Relaxed structures from a DFT study of these cases:
- bis(ethylcyclopentadienyl)ruthenium adsorbed on a full inhibitor layer of pentanenitrile (bound by BuCN → C5H8N* + ½ H2; 2.8 per nm²) on bare TiN(100)
- bis(ethylcyclopentadienyl)ruthenium adsorbed on a full inhibitor layer of pentanenitrile (bound by BuCN → C5H8N* + ½ H2; 2.8 per nm²), less one molecule per cell, on bare TiN(100)
- the reaction [C5H8N]* + Ru(EtCp)2 → EtCp* + [C5H8N]Ru(EtCp)* (Ru(EtCp)2 = bis(ethylcyclopentadienyl)ruthenium) at a full inhibitor layer of pentanenitrile (bound by BuCN → C5H8N* + ½ H2; 2.8 per nm²), less one molecule per cell, on bare TiN(100)
- the reaction Ru(EtCp)2 → C14H17Ru* + H* (by C-H scission, on the surface's metal atoms; Ru(EtCp)2 = bis(ethylcyclopentadienyl)ruthenium) at a full inhibitor layer of pentanenitrile (bound by BuCN → C5H8N* + ½ H2; 2.8 per nm²), less one molecule per cell, on bare TiN(100)

They can include metastable forms and reference structures, such as a clean host or a free molecule. Learned potentials proposed many of the starting structures, and made any amorphous part.

A slab (C20H32N84Ti80), relaxed in r2SCAN+rVV10 with the first 80 atoms held:
216
Lattice="13.3585 0 0 0 13.3585 0 0 0 25" pbc="T T F"
N 0 0 6
N 6.679 0 6
Ti 4.676 0.668 6
Ti 11.355 0.668 6
N 2.672 1.336 6
N 9.351 1.336 6
Ti 0.668 2.004 6
Ti 7.347 2.004 6
N 5.343 2.672 6
N 12.023 2.672 6
Ti 3.34 3.34 6
Ti 10.019 3.34 6
N 1.336 4.008 6
N 8.015 4.008 6
Ti 6.011 4.676 6
Ti 12.691 4.676 6
N 4.008 5.343 6
N 10.687 5.343 6
Ti 2.004 6.011 6
Ti 8.683 6.011 6
N 0 6.679 6
N 6.679 6.679 6
Ti 4.676 7.347 6
Ti 11.355 7.347 6
N 2.672 8.015 6
N 9.351 8.015 6
Ti 0.668 8.683 6
Ti 7.347 8.683 6
N 5.343 9.351 6
N 12.023 9.351 6
Ti 3.34 10.019 6
Ti 10.019 10.019 6
N 1.336 10.687 6
N 8.015 10.687 6
Ti 6.011 11.355 6
Ti 12.691 11.355 6
N 4.008 12.023 6
N 10.687 12.023 6
Ti 2.004 12.691 6
Ti 8.683 12.691 6
Ti 0 0 8.112
Ti 6.679 0 8.112
N 4.676 0.668 8.112
N 11.355 0.668 8.112
Ti 2.672 1.336 8.112
Ti 9.351 1.336 8.112
N 0.668 2.004 8.112
N 7.347 2.004 8.112
Ti 5.343 2.672 8.112
Ti 12.023 2.672 8.112
N 3.34 3.34 8.112
N 10.019 3.34 8.112
Ti 1.336 4.008 8.112
Ti 8.015 4.008 8.112
N 6.011 4.676 8.112
N 12.691 4.676 8.112
Ti 4.008 5.343 8.112
Ti 10.687 5.343 8.112
N 2.004 6.011 8.112
N 8.683 6.011 8.112
Ti 0 6.679 8.112
Ti 6.679 6.679 8.112
N 4.676 7.347 8.112
N 11.355 7.347 8.112
Ti 2.672 8.015 8.112
Ti 9.351 8.015 8.112
N 0.668 8.683 8.112
N 7.347 8.683 8.112
Ti 5.343 9.351 8.112
Ti 12.023 9.351 8.112
N 3.34 10.019 8.112
N 10.019 10.019 8.112
Ti 1.336 10.687 8.112
Ti 8.015 10.687 8.112
N 6.011 11.355 8.112
N 12.691 11.355 8.112
Ti 4.008 12.023 8.112
Ti 10.687 12.023 8.112
N 2.004 12.691 8.112
N 8.683 12.691 8.112
N 0 -0.001 10.238
Ti 4.683 0.691 10.242
Ti 11.356 0.664 10.217
N 9.345 1.33 10.239
Ti 0.693 2.028 10.217
Ti 7.329 1.994 10.221
N 5.339 2.671 10.249
N 12.023 2.671 10.233
Ti 3.333 3.323 10.242
Ti 10.011 3.344 10.217
N 1.34 4.009 10.246
N 8.011 4.008 10.235
Ti 6 4.648 10.224
Ti 12.703 4.67 10.224
N 4.006 5.343 10.246
N 10.69 5.35 10.241
Ti 1.996 5.988 10.233
Ti 8.681 6.023 10.226
N 0.004 6.682 10.244
N 6.679 6.68 10.239
Ti 4.69 7.367 10.227
Ti 11.368 7.366 10.233
N 2.67 8.01 10.246
N 9.351 8.019 10.243
Ti 0.664 8.703 10.231
Ti 7.342 8.713 10.224
Ti 3.336 10.021 10.229
Ti 10.019 10.017 10.237
N 1.343 10.69 10.244
N 8.02 10.687 10.25
Ti 6.025 11.348 10.239
Ti 12.705 11.32 10.221
N 4.012 12.029 10.25
N 10.686 12.02 10.244
Ti 2.002 12.691 10.231
Ti 8.654 12.676 10.232
N 2.675 1.33 10.261
N 12.021 9.349 10.257
N 5.34 9.358 10.254
N 6.672 13.354 10.259
Ti 13.353 0.006 12.219
Ti 9.354 1.336 12.226
Ti 12.005 2.671 12.216
Ti 8.021 4.018 12.228
Ti 4.009 5.346 12.236
Ti 10.684 5.347 12.23
Ti 0.001 6.672 12.249
Ti 6.682 6.681 12.231
Ti 2.679 8.014 12.236
Ti 9.362 8.011 12.25
Ti 4.007 12.027 12.24
Ti 10.685 12.026 12.23
N 4.657 0.662 12.336
N 0.634 1.994 12.297
N 7.373 2.019 12.304
N 3.35 3.353 12.346
N 6.018 4.683 12.341
N 0.687 8.663 12.324
N 7.357 8.659 12.297
N 10.027 10.022 12.35
N 6.006 11.371 12.323
N 12.684 11.382 12.314
N 11.355 0.669 12.384
Ti 2.676 1.325 12.37
Ti 5.342 2.673 12.378
N 10.016 3.34 12.385
Ti 1.317 4.013 12.371
N 12.672 4.674 12.358
N 2.009 6.013 12.377
N 8.681 6.011 12.389
N 4.675 7.335 12.377
N 11.355 7.336 12.382
Ti 5.32 9.342 12.37
Ti 12.017 9.334 12.375
N 3.338 10.019 12.352
Ti 1.342 10.698 12.367
Ti 8.022 10.685 12.377
N 1.998 12.692 12.356
N 8.696 12.693 12.375
Ti 6.694 13.341 12.376
N 6.608 0.204 14.569
N 2.466 1.513 14.582
H 0.712 6.573 14.619
H 8.773 8.364 14.599
N 5.531 9.463 14.552
N 12.278 9.473 14.569
C 6.139 1.274 14.737
C 1.873 2.521 14.739
C 1.141 3.699 14.729
H 7.294 3.908 14.68
H 4.945 5.065 14.674
C 6.611 9.91 14.72
C 13.3 10.042 14.741
C 7.924 10.339 14.731
C 1.159 10.694 14.738
C 5.599 2.548 14.753
H 0.075 3.464 14.833
H 7.129 6.332 14.856
H 9.94 9.633 14.968
H 3.268 10.462 15.047
H 1.061 11.758 14.966
H 4.568 2.537 15.108
H 8.052 11.339 15.148
H 2.382 8.971 15.182
C 8.93 9.289 15.19
C 6.439 3.678 15.34
H 2.539 5.221 15.391
C 2.341 10.04 15.441
C 5.611 4.942 15.54
H 12.878 5.622 15.505
C 1.534 4.858 15.638
C 0.54 6.016 15.555
C 6.45 6.195 15.712
H 5.838 7.094 15.801
H 6.892 3.396 16.298
H 4.952 4.804 16.403
H 9.61 6.874 16.379
H 7.091 6.125 16.595
H 0.012 7.84 16.6
H 1.576 4.527 16.684
C 0.667 6.977 16.725
H 10.853 8.072 16.731
C 8.848 8.882 16.659
H 1.692 7.343 16.821
H 7.825 8.572 16.897
C 9.834 7.765 16.975
C 2.332 10.2 16.959
H 4.477 10.062 17.229
H 2.281 11.269 17.194
H 9.059 9.759 17.28
H 3.645 8.522 17.381
H 1.421 9.752 17.369
C 3.568 9.59 17.607
H 0.405 6.48 17.662
H 9.803 7.479 18.028
H 3.548 9.701 18.693
